DFT results

Re(0001) with 3.8 O/nm² on the terrace, etch step *ReO + *O → ReO2(g) (the Re is an adatom, and takes O from the terrace), lateral cell area of 1.05 nm²
functional: RPBE//r2SCAN+rVV10
remark: not checked against measurements; the open-shell product is less sure
reaction energy to the separated products: 4.31 eV
energy change on desorption of the gaseous product: 4.04 eV
desorption energy of the gas-phase product from its most stable adsorbed configuration found: 4.55 eV